DFT results

Formula & Method & Shortest Li-O distance (centre to ligand) [Å] & Longest Li-O distance (centre to ligand) [Å] & Intrinsic atomic orbital charge on the central Li [e] & Bader charge on the central Li [e] & Distance between the two central atoms [Å] \\
\hline
gaseous [Li(OEt)]2 & PBE0-D3(BJ) & 1.768 & 1.778 & 0.88 & 0.90 & 2.239 \\